DFT results

1. a bilayer of MoSiGeN4 (N-Ge-N-Mo-N-Si-N from the bottom) on MoSi2N4 with its upper layer shifted 1/6 of the cell's long diagonal from AbBcBbA AcCbCcA stacking, sites lettered from the bottom, anions in capitals, strained to a common lattice, AbBcBbA BaAcAaB is at 1/3: r2SCAN+rVV10 (remark: not checked against measurements) energy relative to AbBcBbA BaAcAaB stacking 54.50 meV per unit cell, interlayer spacing between the facing atomic planes 3.154 Å, electrostatic potential step (vacuum above minus below) 583.2 mV